Calculated properties

- orthorhombic Ag2GaVO2(AsO4)2 (Pna2_1, #33): HSE06 calculated electronic band gap 3.0 eV
- 1T-titanium dichloride: r2SCAN+rVV10 formation energy per atom -1.9 eV/atom [lab value: formation enthalpy = -513.8 kJ/mol, or -1.775 eV/atom (298 K)]
- trigonal silicon carbide (P-3m1, #164), carriers: holes: full matrix elements in PBEsol, on HSE06's bands mobility of holes computed using the full matrix elements 110 cm²/Vs
- HgSnF6 (R-3): r2SCAN bulk modulus K 21 GPa
- monoclinic SrPbDyTaO6 (P2_1/c, #14): r2SCAN energy above the lowest-energy combination of other phases 22 meV atom⁻¹
- monoclinic Cs10Hf5O2F30 (C2/m, #12): r2SCAN+rVV10 calculated electronic band gap 3.7 eV
- rhombohedral LuYGeAs (R3m, #160), spin-orbit: if heavy: the Boltzmann equation for a metal (r2SCAN, scaled by Ziman's formula, with PBEsol's spin-orbit correction) phonon contribution to the resistivity at 77 K from Ziman's formula with the r2SCAN functional and any spin-orbit coupling (SOC) correction 6.39 μΩ cm
- rhombohedral Tl2BiInS4 (R-3m, #166): HSE06 calculated direct band gap 1.18 eV
- orthorhombic RbCuTe2Se2 (P2_12_12_1, #19): HSE06 calculated direct band gap 1.56 eV, calculated energy gap including spin-orbit interaction 1.38 eV
- monoclinic Ba3MgTe2S3 (P2_1, #4): r2SCAN+rVV10 total magnetic moment per atom 0.0 μ_B/atom
- cubic OsIr7Al8 (Pm-3m, #221), spin-orbit: if heavy: Ziman's formula (on r2SCAN's electron-phonon coupling, with PBEsol's spin-orbit correction) phonon-limited TCR at 300 K (r2SCAN, including any SOC correction) 0.409 % per K
- A15 tungsten: r2SCAN total magnetic moment per atom 0.0 μ_B/atom